DFT results

| formula | space group | system | method | remark | result |
|---|---|---|---|---|---|
| HfZrO4 | Pc | substitutional Co on the Hf site (CoHf), net magnetization 2 μB (q = +1), 3 μB (q = 0), metastable geometry for q = 0 | HISS | the same atoms are lower as another defect; a lower electronic state was found | mass-weighted displacement ΔQ between the charge states (+1/0) 2.85 amu^½ Å; largest displacement of an atom between the charge states (+1/0) 0.32 Å |
| reaction acac* → CH3C(O)CHC(CH2)O* + H* on Si-terminated MnP-type RhSi(011) (axes b < a < c) | - | acac: acetylacetonate | rev-vdW-DF2 | this method missed its lab check | activation barrier from the adsorbed reactant 0.57 eV |
| amorphous In-Ga-Zn oxide (In:Ga:Zn = 4:1:1) | - | O atom (bonded to 3 In and 1 Ga; 2.89 Å from the defect) at interstitial H (charge -1; as a hydroxyl; nearest metals In at 2.4 Å, Zn at 2.5 Å, In at 2.5 Å, In at 2.8 Å and In at 2.9 Å) | HSE06 on r2SCAN geometries | such values missed their lab check; a learned potential made the glass; metals trap two of the electrons, and in HSE06 such forms are almost never as stable as charge +1; includes a lasting rearrangement of the glass | quadrupole coupling C_Q of ¹⁷O 1.75 MHz |
| reaction of the OH⁻ anion with Ti(OH)3–OTi(OH)3 (model compound for TiO2) that cleaves the Ti–O linkage in water | - | 3 more waters included explicitly, 1 mol dm⁻³ etchant, proceeds by hydrolysis | r2SCAN-D4/SMD//B3LYP-D4 | this method missed its lab check; includes the metal's uptake of water; the metal may hold too few waters; forms with a further bridge, which can be much lower, were left out | Gibbs energy of the reactant complex relative to the separated reactants (25 °C) -44.5 kJ/mol; Gibbs energy of the transition state relative to the separated reactants (Ti-O breaks, 25 °C) -7.9 kJ/mol; Gibbs energy of the product complex relative to the separated reactants (25 °C) -25.4 kJ/mol |
| amorphous InGaZnO4 | - | In atom (bonded to 6 O; 3.17 Å from the defect) at interstitial H (charge -1; as H on metal; nearest metals Zn at 1.8 Å, In at 1.8 Å, In at 2.6 Å, In at 3.2 Å and Ga at 3.3 Å) | HSE06 on r2SCAN geometries | such values missed their lab check, which had only other elements; a learned potential made the glass; usually not the lowest form at this charge; includes a lasting rearrangement of the glass | quadrupole coupling C_Q of ¹¹⁵In 161 MHz |
| the gas-phase reaction ZrCl3(NEt2) → ZrCl3 + NEt2 | - | - | a collision-limit estimate on ωB97M-V//PBE0-D3(BJ) | not checked against measurements | log10 of an upper bound on the high-pressure rate constant in s⁻¹ (200 °C) -21.8; log10 of an upper bound on the high-pressure rate constant in s⁻¹ (300 °C) -14.6; log10 of an upper bound on the high-pressure rate constant in s⁻¹ (400 °C) -9.6 |
| amorphous In-Zn-O with In:Zn = 1:1 | - | O atom (bonded to 4 In at 2.16 to 2.31 Å), quenched, defect-free, sample ID 3 | LAK on r2SCAN geometries | such values missed their lab check; a learned potential made the glass | quadrupole coupling C_Q of ¹⁷O 1.45 MHz |
| SiFI3* → SiFI2* + I* on the Si-terminated tetragonal WSi2(112) surface | - | - | harmonic transition-state theory on optB88-vdW//rev-vdW-DF2 | the same calculation in rev-vdW-DF2 missed its lab check on barriers; the saddle is mainly another motion than the bond's breaking | log10 of the forward rate constant in s⁻¹ (200 °C) 10.0; log10 of the forward rate constant in s⁻¹ (300 °C) 10.4; log10 of the forward rate constant in s⁻¹ (400 °C) 10.7; log10 of the reaction probability per collision from the gas (300 °C) -0.2 |
| amorphous Ga-Zn-O with Ga:Zn = 2:1 | - | O atom (bonded to 3 Ga; 2.86 Å from the defect) at an O vacancy holding one H (charge -1; as H on metal; the missing O was bonded to 3 Ga; nearest metals Ga at 1.4 Å, Ga at 1.6 Å, Ga at 2.2 Å, Ga at 3.4 Å and Zn at 3.4 Å) | HSE06 on r2SCAN geometries | such values missed their lab check; a learned potential made the glass; metals trap two of the electrons, and in HSE06 such forms are almost never as stable as charge +1 | quadrupole coupling C_Q of ¹⁷O 5.71 MHz |
| ζ-Nb2O5 | - | substitutional Ga on the Nb site (GaNb) | r2SCAN with HSE06 band edges | a further charge may be stable | highest stable charge 0.00 e; lowest stable charge -2 e |
| initially clean m-HfO2(001) with 2.8 HBr/nm² adsorbed (rearranged structure) | - | A = 1.05 nm² per surface cell | r2SCAN+rVV10 | from a provisional projection | mean ICOHP of the intact back bonds to O before the modification (surface Hf bonded to 1 Br of the added atoms) -5.34 eV; mean ICOHP of the intact back bonds to O after the modification (surface Hf bonded to 1 Br of the added atoms) -4.83 eV |
| HfCp(NMe2)3 adsorbed on bare NiAl(110) | - | coverage 1.08 × 10¹⁴ cm⁻², molecular state | r2SCAN+rVV10 | - | deformation energy of the surface 0.45 eV; deformation energy of the adsorbate 0.89 eV; interaction energy of the deformed adsorbate and surface -2.50 eV; nonlocal dispersion term of the adsorption energy -0.85 eV |
| transition state for gas-phase oxidative addition of Si2H6 to W(CO)5 to give W(SiH3)2(CO)5 | - | singlet pathway | ωB97X-V | - | Si-Si distance (breaking bond) 2.40 Å; Si-Si Mayer bond order (breaking bond) 0.88; W-Si distance (shorter forming bond) 3.17 Å; W-Si Mayer bond order (shorter forming bond) 0.15; W-Si distance (longer forming bond) 3.25 Å; W-Si Mayer bond order (longer forming bond) 0.14 |
| a-InGaZnO (In:Ga:Zn = 5:1:6) | - | 30 In atoms, quenched, defect-free, sample ID 2 | r2SCAN with semicore states | such values missed their lab check, which had only other elements; a learned potential made the glass | mean size of the quadrupole coupling C_Q of ¹¹⁵In (over all) 204 MHz; mean size of the quadrupole coupling C_Q of ¹¹⁵In (over the 14 bonded to 5 O) 237 MHz; mean size of the quadrupole coupling C_Q of ¹¹⁵In (over the 13 bonded to 6 O) 173 MHz |
| free pair of neutral argon and germanium atoms | - | lowest electronic state found, unrestricted calculation | scalar-relativistic r2SCAN | - | expectation value of S² (0.5 Å apart) 6.01; expectation value of S² (0.6 Å apart) 2.01; expectation value of S² (0.7 Å apart) 2.01; expectation value of S² (0.8 Å apart) 2.01; expectation value of S² (0.9 Å apart) 2.01; expectation value of S² (1 Å apart) 2.01 |
| 4H-SiC | P6_3mc | pair made of substitutional P on the C site and a vacancy on the C sublattice (PC–VC), 4H polytype, charge 0, spin 1/2, on the hexagonal site of C and the quasi-cubic site of C, about Cs symmetry, nucleus: C with 4 Si at 1.86 to 1.90 Å, 1.9 Å from the atom with the most spin, mean of 2 alike | r2SCAN on HSE06 geometries | this charge is never the stable one; in a test radical the isotropic part was over 25% off the all-electron value | isotropic ¹³C hyperfine coupling a 5.73 MHz; axial ¹³C hyperfine coupling b (A∥ = a + 2b) 1.63 MHz |
| TaN | P-6m2 | freestanding 0.72-nm-thick (0001)-oriented thin film, 5 atomic layers, Ta-terminated on both sides, ordered N adlayer of 6.7 atoms/nm² on the top surface | PBEsol on rescaled r2SCAN geometries | this method missed its lab check on elements' work functions | work function (mean of the top and bottom faces) 5.38 eV |
| zinc-blende SiGe | F-43m | vacancy of Ge, an ordered alloy, net spin 0 μB at charge 0 and 1 μB at charge -1 | DD-r2SCAN | the same atoms are lower as another defect; the spin is unsure | transition level above valence band (0/-1) 0.48 eV; transition level below conduction band (0/-1) 0.62 eV |
| extra Ca atom in OSG (SiCOH) with a methyl group on every Si | - | q = +2, cell-to-cell mean | r2SCAN | not checked against measurements; the glass is a bond-switching model; a saddle is unconfirmed | barrier to migrate 10 Å from its lowest site 1.79 eV |
| free pair of neutral argon and xenon atoms | - | lowest-lying electronic state obtained | scalar-relativistic r2SCAN | - | highest occupied orbital energy (2 Å apart) -4.26 eV; highest occupied orbital energy (2.2 Å apart) -5.44 eV; highest occupied orbital energy (2.4 Å apart) -6.43 eV; highest occupied orbital energy (2.6 Å apart) -7.16 eV; highest occupied orbital energy (2.8 Å apart) -7.68 eV; highest occupied orbital energy (3 Å apart) -8.04 eV |
| clean (0001) surface of β-Si3N4 | - | B atom (bonded to 3 Cl, and to N of the surface) of intact adsorbed BCl3, areal coverage of 0.67 per square nanometer | r2SCAN ΔSCF on r2SCAN+rVV10 geometries | its lab check passed, but had no case like this; the surface is metastable, as it has a lower form; at best metastable, as a reacted form is lower; less sure, as electrons probably drifted into a level that the hole pulls down | core-level B 1s binding energy (from the vacuum level of the adsorbate-free surface, calibrated to one measured line) 199.64 eV |
| W | Im-3m | exchange of a solute Rh atom with a neighboring W vacancy, d = 2.74 Å, Δ(x, y, z) = (0.5, 0.5, 0.5) in fractional coordinates | LAK + a wind-force scattering model | the same calculation in r2SCAN missed its lab check; its sign is often wrong in transition metals | electron-wind coefficient K, the wind's effective charge times the resistivity (negative if pushed along the electron flow) (current along the jump) -596 μΩ cm |
| reaction Mo(PF3)6(g) + 18 chd(g) → Mo(s) + 18 C6H6(g) + 6 PH3(g) + 18 HF(g) | - | chd: 1,3-cyclohexadiene | rev-vdW-DF2 | this method missed its lab check, putting depositions too far uphill | electronic reaction energy 8.06 eV; reaction free energy with each gas at 1 bar (200 °C) -9.55 eV; reaction free energy with each gas at 1 bar (300 °C) -12.71 eV; reaction free energy with each gas at 1 bar (400 °C) -15.90 eV |
| decomposition of adsorbed Si2H6 to adsorbed SiH3SiH2 and adsorbed H on silicon-terminated C54 TiSi2(111) with 8.8 preadsorbed bromine atoms per square nanometer | - | lateral cell area: 1.36 nm² | optB88-vdW//rev-vdW-DF2 | the same calculation in rev-vdW-DF2 missed its lab check on clean surfaces' barriers; the layer has a lower arrangement that the search missed; the surface itself rearranges; the search may have missed a lower arrangement of the layer; may include a further rebuilding of the surface; the layer is metastable | energy of the transition state relative to the gas-phase reactant 1.16 eV |